Simulation summary

With PBEsol+D3(BJ), we obtain for a 2D sheet of CuAsO₂ (No. 2) (1-layer slab) an electron affinity of 2.8 eV.
Calculations on KHSeO₃ (110) (No. 2) (10.0 Å thick film) with LDA yield an ionization energy of 6.8 eV.
Calculations on Pd₄Au (001) (No. 71) (6.9 Å thick film) with PBEsol yield a surface energy of 2.0 J/m2.
With PBEsol, we obtain for a neutral Al antisite on the In site (site 1 of 5) in In₅AlPSb₅ (No. 1) (36-atom host supercell) a calculated gap between filled and empty levels of 0.000 eV.